Calculated properties

amorphous Al2O3 with 7.2 OH per nm², inhibitor layer of butylamine (bound by BuNH2 + OH* → C4H10N* + H2O), 1.11 nm² cell by rev-vdW-DF2//r2SCAN+rVV10 (remark: r2SCAN+rVV10 missed its lab check on layers' densities and losses; one patch of a glass that a learned potential made; some protons have moved; the full layer is unfavourable at 200 °C and 100 Pa; the slab has a lower form) => saturation coverage (until sites run out or further molecules gain over 0.5 eV less than the first) 3.6 molecules per nm²
OH-terminated amorphous HfO₂ (6.7 OH nm⁻²), inhibitor layer of 2,2,6,6-tetramethyl-3,5-heptanedione (enol) (bound by Hthd + OH* → C11H19O2* + H2O), 1.19 nm² cell by rev-vdW-DF2//r2SCAN+rVV10 (remark: r2SCAN+rVV10 missed its lab check on layers' densities and losses; one patch of a glass that a learned potential made) => saturation coverage (until sites run out or further molecules gain over 1.1 eV less than the first) 1.7 molecules per nm²
bare Mo(110), inhibitor layer of benzoic acid (bound by PhCOOH → C7H5O2* + ½ H2), 1.54 nm² cell by rev-vdW-DF2//r2SCAN+rVV10 (remark: r2SCAN+rVV10 missed its lab check on layers' densities and losses) => saturation coverage (until sites run out or further molecules gain over 2.0 eV less than the first) 2.0 molecules per nm²
SiOCH model surface of methylated a-SiO₂ (2.8 Si-CH₃/nm², 1.4 OH/nm²), inhibitor layer of dichlorodimethylsilane (bound by SiMe2Cl2 + H* → SiC2H6Cl* + HCl), 1.45 nm² cell by optB88-vdW//r2SCAN+rVV10 (remark: r2SCAN+rVV10 missed its lab check on layers' densities and losses; another form might fill its gaps; one patch of a glass that a learned potential made; the slab may have a lower form; this layer may not form) => saturation coverage (until sites run out or further molecules gain over 0.5 eV less than the first) 0.7 molecules per nm²
clean (100) surface of TiN, inhibitor layer of pivalic acid (bound by tBuCOOH → C5H9O2* + ½ H2), 1.78 nm² cell by optB88-vdW//r2SCAN+rVV10 (remark: r2SCAN+rVV10 missed its lab check on layers' densities and losses; its electronic state is in doubt) => saturation coverage (until sites run out or further molecules gain over 2.0 eV less than the first) 3.9 molecules per nm²
W(110) (clean surface), inhibitor layer of trimethoxy(propyl)silane (bound by Si(nPr)(OMe)3 → SiC5H13O2* + CH2O* + ½ H2), 1.48 nm² cell by r2SCAN+rVV10 (remark: this method missed its lab check on layers' densities and losses) => saturation coverage (until sites run out or further molecules gain over 1.8 eV less than the first) 2.0 molecules per nm²
bare Cu(111), inhibitor layer of 2,2,6,6-tetramethyl-3,5-heptanedione (enol) (bound by Hthd → C11H19O2* + ½ H2), 1.48 nm² cell by rev-vdW-DF2//r2SCAN+rVV10 (remark: r2SCAN+rVV10 missed its lab check on layers' densities and losses) => saturation coverage (until sites run out or further molecules gain over 0.5 eV less than the first) 1.3 molecules per nm²
hydroxylated monoclinic ZrO2(-111), with 4.5 bridging OH per nm², inhibitor layer of aniline (bound by aniline + OH* → C6H6N* + H2O), 1.33 nm² cell by ωB97M-V//r2SCAN+rVV10 (remark: r2SCAN+rVV10 missed its lab check on layers' densities and losses) => saturation coverage (until sites run out or further molecules gain over 0.5 eV less than the first) 3.0 molecules per nm²
native cobalt oxide, modelled as wurtzite CoO(0001) with 5.7 bridging OH/nm², inhibitor layer of 3-hexyne (bound by hexyne + H* → C6H11*), 1.40 nm² cell by HSE06-D3(BJ)//r2SCAN+rVV10 (remark: r2SCAN+rVV10 missed its lab check on layers' densities and losses; this layer may not form) => saturation coverage (until sites run out or further molecules gain over 0.5 eV less than the first) 2.8 molecules per nm²
beta-Si₃N₄ (0001) with 6.0 OH and 6.0 NH groups per nm², inhibitor layer of (dimethylamino)trimethylsilane (bound by SiMe3(NMe2) + H* → SiC3H9* + C2H7N), 1.50 nm² cell by r2SCAN+rVV10 (remark: this method missed its lab check on layers' densities and losses; the slab has a lower form) => saturation coverage (until sites run out or further molecules gain over 0.5 eV less than the first) 2.0 molecules per nm²
Ru(0001) (clean surface), inhibitor layer of phenylphosphonic acid (bound by PhPO3H2 → PC6H6O3* + ½ H2), 1.57 nm² cell by r2SCAN+rVV10 (remark: this method missed its lab check on layers' densities and losses) => saturation coverage (until sites run out or further molecules gain over 2.0 eV less than the first) 1.9 molecules per nm²
Si(100)-(2×1) with two Cl per dimer, one on each dimer atom, inhibitor layer of butanethiol (bound by BuSH + Cl* → C4H9S* + HCl), 1.18 nm² cell by HSE06-D3(BJ)//r2SCAN+rVV10 (remark: r2SCAN+rVV10 missed its lab check on layers' densities and losses; the full layer is unfavourable at 200 °C and 100 Pa; this layer may not form) => saturation coverage (until sites run out or further molecules gain over 0.5 eV less than the first) 6.8 molecules per nm²